Computed values

Calculations on NiMgLaN3 (P4mm, no. 99) with r²SCAN (remark: the magnetic order is undecided) yield a net moment of 0.2 μB/atom.
With r²SCAN, we obtain for Mn2LaSiC (Cmcm, no. 63) a net moment of 0.0 μB/atom.
With r²SCAN, we obtain for In4Cd3Co3 (R-3m, no. 166) (remark: the magnetic order is undecided) a net moment of 0.5 μB/atom.
Calculations on CuFe2Zr (R3m, no. 160) with r²SCAN (remark: the magnetic order is undecided) yield a net moment of 1.0 μB/atom.
With r²SCAN, we obtain for Sn2InAu2Si3 (R-3m, no. 166) a net moment of 0.0 μB/atom.
Calculations on GdCoGe (P4/nmm) with r²SCAN yield a net moment of 0.0 μB/atom.
Calculations on In2B3 (Immm, no. 71) with r²SCAN yield a net moment of 0.0 μB/atom.
Calculations on OsSr3LiO6 (R-3c, no. 167) with r²SCANh yield a net moment of 0.0 μB/atom.
With r²SCAN+rVV10, we obtain for Hf2InSc3S10 (I4_1/amd, no. 141) a net moment of 0.0 μB/atom.
Calculations on NbCr2O6 (P-42_1m, no. 113) with r²SCAN+U (remark: the magnetic order is undecided) yield a net moment of 0.6 μB/atom.
With r²SCAN, we obtain for ZrGa2O3 (P2_1/m, no. 11) a net moment of 0.0 μB/atom.
Calculations on HfNi3O5 (P2_1/m, no. 11) with r²SCAN+U yield a net moment of 0.0 μB/atom.
Calculations on Y4GeN3 (P6_3/mmc, no. 194) with r²SCAN yield a net moment of 0.0 μB/atom.
With r²SCAN, we obtain for Nb2CrAl2Li5O10 (R-3m, no. 166) a net moment of 0.0 μB/atom.
Calculations on MgSi5 (Cm, no. 8) with r²SCAN yield a net moment of 0.0 μB/atom.
Calculations on FeCrGe (P-62m, no. 189) with r²SCAN yield a net moment of 0.0 μB/atom.
With r²SCAN+rVV10, we obtain for Bi2Ni4S (P6_3/mmc, no. 194) a net moment of 0.0 μB/atom.
Calculations on K5SiP3 (P2_1/c, no. 14) with LAK yield a net moment of 0.0 μB/atom.
Calculations on AuFeF6 (R32, no. 155) with r²SCAN+rVV10 yield a net moment of 0.0 μB/atom.
With r²SCAN+rVV10, we obtain for LaGeO6P (P2_1/c, no. 14) a net moment of 0.0 μB/atom.
With r²SCAN, we obtain for HfCuAg2 (P4mm) (remark: the magnetic order is undecided) a net moment of 0.0 μB/atom.
With r²SCAN, we obtain for YSi5 (P1, no. 1) a net moment of 0.0 μB/atom.
Calculations on RuK2O2 (I4/mmm, no. 139) with r²SCAN yield a net moment of 0.0 μB/atom.
Calculations on Ti2Ge2O5 (Pmm2, no. 25) with r²SCAN+U yield a net moment of 0.0 μB/atom.
With r²SCAN, we obtain for In2HfO5 (P21/c) a net moment of 0.0 μB/atom.
With r²SCAN, we obtain for RuCu2O3 (P1, no. 1) a net moment of 0.0 μB/atom.
With r²SCAN, we obtain for Cu3VO6 (P21/c) a net moment of 0.0 μB/atom.
Calculations on rock-salt hafnium carbide with r²SCAN yield a net moment of 0.0 μB/atom.
Calculations on PdFe6 (P-3m1, no. 164) with r²SCAN yield a net moment of 2.5 μB/atom.
With r²SCAN+rVV10, we obtain for MoCoNiS4 (I-4, no. 82) (remark: the magnetic order is undecided) a net moment of 0.1 μB/atom.
Calculations on Co6TaSc (Fm-3m, no. 225) with r²SCAN yield a net moment of 0.7 μB/atom.
With r²SCAN+U, we obtain for YMo16O44 (P1) a net moment of 0.0 μB/atom.